CaBeC (space group Pnma) | r2SCAN | energy relative to competing phases: 55 meV per atom
HfZr₂Se₄S₂ (space group P-3m1) | HSE06 | calculated direct band gap: 1.72 eV
La4PtIn2Ge3 (space group Immm) | PBE | ρ_calc: 7.56 g/cm^3 | energy relative to competing phases: 31 meV per atom | atomisation energy per atom: 4.65 eV per atom | DOS at the Fermi level: 0.85 per eV per atom
cesium dititanate (space group C2/m) | r2SCAN | ρ_calc: 4.54 g/cm^3 | energy relative to competing phases: -16 meV per atom | atomisation energy per atom: 5.67 eV per atom
NaSi₂B₁₂O₅ (space group C2/m) | r2SCAN+rVV10 | magnetic moment: 0.00 Bohr magnetons per atom
Ba₂NBr (space group R-3m) | HSE06 | E_f: -1.29 eV per atom
Na₂BaSb₂ (space group I4/mmm) | r2SCAN+rVV10 | calculated E_gap: 0.00 eV
NaV₂O₅ (space group Pmmn) | r2SCAN+rVV10 | modulus of rigidity: 43 GPa | Young modulus: 105 GPa
AgAuF₈ (space group C2/m) | PBE | ρ_calc: 4.39 g/cm^3 | atomisation energy per atom: 2.33 eV per atom
LiCoCl₂ (space group R-3m) | HSE06 | calculated E_gap: 3.32 eV
infinite-layer CaCuO₂ | HSE06 | E_f: -1.84 eV per atom
cesium hexafluorohafnate (space group P-3m1) | HSE06 | calculated direct band gap: 9.37 eV | ρ_calc: 5.01 g/cm^3
CsBaBr3 (space group Pnma) | HSE06 | calculated direct band gap: 5.88 eV
BaIn₂As₂ (space group P6₃/mmc) | HSE06 | calculated direct band gap: 0.08 eV
BaReO₄Cl (space group Pmn2₁) | r2SCAN+rVV10 | magnetic moment: 0.00 Bohr magnetons per atom
trimanganese silicide (space group Pm-3n) | r2SCAN | maximum atomic magnetic moment μ_max: 2.92 μ_B | saturation magnetization: 0.00 T | spin polarization ratio at the Fermi energy (absolute value): 0.0 % | energy change from FM to the most stable non-FM ordering: -192 meV per magnetic atom [experiment: Mn3Si (DO3, Fm-3m): ordered moment = 1.7 μB (for Mn, B site, neutron diffraction)]